Calculated properties

Within HSE06 on r²SCAN+rVV10 geometries, P42/nmc tetragonal ZrO2, Ga on 12.5% of cation sites, compensating O vacancies on 3.12% of O sites (clamped to the polar phase's (111) plane at +2% biaxial strain, in its own lowest orientation, one quasi-random Zr28Ga4O62 cell) (remark: the same calculation in r2SCAN+rVV10 missed its lab check; the polar phase is strongly distorted; the tetragonal cell is distorted, and is tetragonal only on average) is found to have a total energy difference with respect to the Pca2_1 ferroelectric film of -24.8 meV per formula unit.
the reaction Ir(C2H4)2(Cp)* → Ir(cyclo[CCHCHCHCH])(C2H4)2* + H* on Ir(111) precovered with 5.0 O per nm² (1.61 nm² cell) was studied in rev-vdW-DF2 (remark: this method missed its lab check on clean surfaces' barriers; the barrier may be too low, as DFT didn't follow the whole path; no saddle, as the path falls straight to the products), where its top of the proposed energy profile, referenced to the adsorbed reactant equals 0.17 eV.
HN(CH3)2 adsorbed on the (010) surface of NiSi with mixed Ni/Si termination (lattice parameters b < a < c) was studied in detailed balance with unit sticking on r²SCAN+rVV10//rev-vdW-DF2 (remark: the same calculation in rev-vdW-DF2 missed its lab check on binding energies), where its common logarithm of the desorption rate coefficient k_des in s⁻¹ at 200 °C equals 0.4, its common logarithm of the desorption rate coefficient k_des in s⁻¹ at 300 °C equals 3.3 and its common logarithm of the desorption rate coefficient k_des in s⁻¹ at 400 °C equals 5.3.
A surface Pt atom (bonded to 9 Pt, and to C of the adsorbate; 0.1 Å above the adsorbate-free surface's top heavy atom) beside intact adsorbed hexafluoroacetylacetone (enol) on adsorbate-free Pt(111) (coverage 0.94 per nm²) was studied in r²SCAN on r²SCAN+rVV10 geometries, where its atoms-in-molecules (AIM) charge on Pt in the ground state equals 0.04 e and its QTAIM charge of Pt in the presence of the core hole, including the hole's charge equals 0.08 e.
the reaction Ru(chd)(CO)3* → Ru(cyclo[CH2CHCHCHCHCH])(CO)3* + H* on Ru(10-15) precovered with 1.2 chd per nm² (1.69 nm² cell, chd: 1,3-cyclohexadiene) was studied in rev-vdW-DF2 (remark: this method missed its lab check on clean surfaces' barriers; an adsorbed state may be short-lived; no saddle, as the path falls straight to the products), where its top of the proposed energy profile, referenced to the adsorbed reactant equals 0.15 eV.
The reaction O-H* + O-SiH(NMe2)2* → (O)2SiH(NMe2)* + HNMe2 (later ligand exchange; following O-H* + SiH(NMe2)3 → O-SiH(NMe2)2* + HNMe2; the grafted Si is bonded to one O of the surface) on hydroxyl-terminated α-Al2O3(0001), 15.3 bridging OH per nm² (1.37 nm² cell) was studied in rev-vdW-DF2//r²SCAN+rVV10 (remark: not checked against measurements; other bonds change too), where its reaction energy with products at infinite separation equals 0.61 eV.
Substitutional Ni on the Ga site in gallium(III) nitride (charge -1, 2 unpaired electrons, no free-carrier scattering, 1e20 defects/cm³) was studied in HSE06 (partly with r²SCAN force constants) + T-matrix and Boltzmann transport (remark: the same calculation in r2SCAN missed its lab check on dopants that give free carriers; leaves out scattering by the defect's spin or reorientation; from a small supercell, whose images affect the defect strongly), where its avg. phonon-defect scattering rate (ΔM only, f = 1 THz) equals 0.0011 ns⁻¹, its avg. phonon-defect scattering rate (ΔM only, f = 1.5 THz) equals 0.0056 ns⁻¹, its avg. phonon-defect scattering rate (ΔM only, f = 2 THz) equals 0.018 ns⁻¹, its avg. phonon-defect scattering rate (ΔM only, f = 3 THz) equals 0.11 ns⁻¹, its avg. phonon-defect scattering rate (ΔM only, f = 4 THz) equals 0.52 ns⁻¹ and its avg. phonon-defect scattering rate (ΔM only, f = 6 THz) equals 3.9 ns⁻¹.
Within transition-state theory on RPBE//r²SCAN+rVV10, the reaction TiCl4 → TiCl3* + Cl* (dissociative adsorption) on bare Co(0001) (0.84 nm² cell) (remark: r2SCAN+rVV10 missed its lab check on barriers) is found to have a log10 of the rate coefficient in s⁻¹ for crossing the barrier out of the adsorbed state at 100 °C of 9.5, a log10 of the rate coefficient in s⁻¹ for crossing the barrier out of the adsorbed state at 200 °C of 10.2, a log10 of the rate coefficient in s⁻¹ for crossing the barrier out of the adsorbed state at 300 °C of 10.7 and a log10 of the rate coefficient in s⁻¹ for crossing the barrier out of the adsorbed state at 400 °C of 11.0.
Within DFT (PBEsol), the band of the bend of NH bonded to Hf and Si (mixed with the Si-N stretch of NH bonded to Hf and Si; Hf-N stretch of NH bonded to Hf and Si; one mode per cell) at the reacting site after the step N-H* + HfCl4 → N-HfCl3* + HCl on amorphous Si3N4 at surface coverages of 4.3 nm⁻² for NH2 and 4.3 nm⁻² for NH (1.2 nm² cell) (remark: not checked against measurements; one small patch, and a learned potential made the glass; the product may have lower forms) is found to have a per-cell infrared absorption intensity for light polarized normal to the surface of 180 km/mol.
Within PBEsol on HSE06 geometries, the Te-vacancy pair (Te_P–Va_Ga) in gallium(III) phosphide (charge -1, spin 1/2, about Cs symmetry, nucleus: P with 4 Ga at 2.36 to 2.38 Å, 3.79 Å from the atom with the most spin, mean of 2 alike) is found to have a net spin within the atom's Voronoi cell of 0.046 electrons.
Within DD-PBE0, hydrogen interstitial defect in a-In-Nb-O, In/Nb = 5/1 (remark: a learned potential made the glass; not checked against measurements; single trapped electrons weren't searched, and may be lower in hybrids) is found to have a standard deviation across defect sites of the +1/-1 thermodynamic transition level (non-hydride configurations excluded at charge -1) of 0.19 eV.
The etch step (*O)SiCl3 + HCl(g) → *OH + SiCl4(g) (HCl breaking the last Si-O back bond; once the site has reacted with 2 HCl) on a-SiO2 (4.1 OH/nm²) (at the Si that starts bonded to O at 1.61, Cl at 2.01, Cl at 2.03 and Cl at 2.04 Å, whose 1.61 Å bond breaks, 1.45 nm² cell) was studied in r²SCAN+rVV10 (remark: not checked against measurements; one patch of a glass that a learned potential made; one site of one small amorphous model; the surface is metastable, as it has a lower form), where its reactant adsorption energy (negative if bound) equals -0.33 eV and its net energy change from isolated reactants to isolated products equals 0.25 eV.
A free-standing wire, 0.58 nm across and running along [100], of orthorhombic hafnium disilicide in Cmcm (6 atoms per repeat, as Hf2Si4, 300 K, current along the wire) was studied in RPBE on rescaled r²SCAN geometries (remark: not checked against measurements), where its Sharvin conductance equals 3.47 G₀, its ballistic conductance normalised to cross-sectional area equals 0.993 ×10¹⁵ S/m², its ballistic G/A as a fraction of the bulk value equals 2.62, its conductivity relative to bulk at the same constant relaxation time equals 1.85 and its percentage of ballistic conductance carried by majority-spin electrons equals 43 %.
Within hybrid DFT (HSE06), the F-H pair (F_O–H_i) in zircon-type hafnium orthosilicate (charge -1, spin 1/2, about C1 symmetry, nucleus: Si with 1 H at 1.47 Å, 3 O at 1.65 to 1.67 Å and 1 F at 1.98 Å, 3.59 Å from the atom with the most spin) (remark: this charge is never the stable one; the isotropic part lacks core polarization) is found to have a smallest-magnitude principal value of the ²⁹Si hyperfine tensor of -121 MHz, a ²⁹Si A-tensor principal component of second-largest magnitude of -121 MHz and a ²⁹Si principal hyperfine coupling constant of largest magnitude of -130 MHz.
Within r²SCAN on HSE06 geometries, the Li-Na pair (Li_Mg–Na_Mg) in magnesia (charge 0, spin 1, about C2v symmetry, nucleus: O with 6 Mg at 2.10 to 2.17 Å, 2.73 Å from the atom with the most spin, mean of 2 alike) (remark: HSE06, which gave the structure, may spread the hole too far) is found to have a C_Q(¹⁷O) of -2.28 MHz and a net spin within the atom's Voronoi cell of 0.126 electrons.
an intermediate in the oxidative addition reaction RhCl(PF3) + SiHCl3 → RhH(SiCl3)Cl(PF3) in the gas phase (triplet, with both the old and the new bonds) was studied in ωB97M-V//ωB97X-D3(BJ) (remark: not checked against measurements), where its enthalpy relative to the separated reactants at 298 K equals -41.2 kJ mol⁻¹.